Computed values

With PBEsol ΔSCF on r2SCAN+rVV10 geometries, we obtain for a surface Zr atom (bonded to 6 O and H; 0.9 Å below the adsorbate-free surface's top heavy atom) beside intact adsorbed SiHCl3 on ZrO₂(1̄11) (monoclinic, clean surface) (coverage 0.75 per nm²) (remark: its lab check passed, but had no case like this; at best metastable, as a reacted form is lower; less sure for a transition metal in a compound) a ΔE_B(Zr 3d5/2) relative to the substrate line of -0.29 eV.